Calculated properties

| formula | space group | system | method | mean atomic volume [Å3/atom] |
|---|---|---|---|---|
| C14H12N2Se4 | P-1 | P = 2 GPa | r2SCAN+D3(BJ) | 11 |
| Ca2TiO4 | P4122 | +1.5% uniaxial strain along [001] | DFT-PBEsol | 13 |
| Pt4P2O9 | Pnma | - | MACE-MPA-0 (machine-learned potential) | 13 |
| Pb7SnSe8 | Fm-3m | biaxial ε∥ = -1%, (001) plane | GFN1-xTB (tight binding) | 25 |